{"compound": "SrZnW2O8", "space_group": "I-4, No. 82", "method": "HSE", "theoretical direct gap E_g,dir [eV]": 4.219}
{"compound": "Cu2ZrSe3", "space_group": "C2/m, No. 12", "method": "GGA-PBEsol", "remark": "doubtful: the gap is so narrow that the bands may be inverted", "directionally averaged hole effective mass (harmonic mean) [m₀]": 0.393}
{"compound": "GaAl3As3Sb", "space_group": "Cm", "method": "SevenNet-l3i5 (machine-learned potential)", "bulk modulus B [GPa]": 60}
{"compound": "1T-vanadium ditelluride", "space_group": "P-3m1, No. 164", "system": "-1.5% biaxial strain in the (0001) plane", "method": "DFT-LDA", "net spin moment [Bohr magnetons per atom]": 0.2}
{"compound": "AuAg2Sn", "space_group": "P3m1", "method": "PET-OMat-S (machine-learned potential)", "lowest zone-center optical phonon frequency (negative if imaginary) [cm^-1]": 39.04}
{"compound": "Cu2ZnSiS4", "space_group": "Pc", "system": "-1.2% biaxial strain in the (100) plane", "method": "SCAN+rVV10", "theoretical E_g [eV]": 2.1, "measured": "unstrained Cu2ZnSiS4 (wurtz-stannite, Pmn21): band gap 3.1 eV (indirect, E parallel to c, extrapolated to 0 K)"}
{"compound": "Rh3Al", "space_group": "P4/mbm, No. 127", "method": "HSE12s", "electronic density of states near the Fermi level (within about 0.4 eV) [states/eV per atom]": 0.531}
{"compound": "RbK3SeSO6", "space_group": "P3m1", "method": "r2SCAN+D3(BJ)", "ω_max(Γ) of the simulation cell [cm^-1]": 968.5}
{"compound": "AgF (silver fluoride)", "space_group": "I4/mmm, No. 139", "method": "DFT-LDA", "electronic density of states near the Fermi level (within about 0.2 eV) [states/eV per atom]": 0.328, "mean magnitude of the group velocity on the Fermi surface [10⁵ m/s]": 2.475}
{"compound": "Ga2Al2P3N", "space_group": "R3m, No. 160", "method": "PET-OMat-S (machine-learned potential)", "Hill shear modulus [GPa]": 47.52, "Young's modulus (Voigt–Reuss–Hill average) [GPa]": 120.9, "stiffness matrix element C11 [GPa]": 150.1, "stiffness matrix element C12 [GPa]": 59.33, "stiffness matrix element C13 [GPa]": 45.16, "stiffness matrix element C33 [GPa]": 199.0}
{"compound": "Sr2HfO4", "space_group": "Pbam, No. 55", "system": "-1.5% biaxial strain in the (001) plane", "method": "PET-OMat-S (machine-learned potential)", "remark": "without LO-TO splitting", "highest optical phonon frequency at Γ [cm^-1]": 630}
{"compound": "SrCaHf2O6", "space_group": "Imm2", "method": "G0W0+BSE", "n(589 nm) with excitonic effects": 2.107}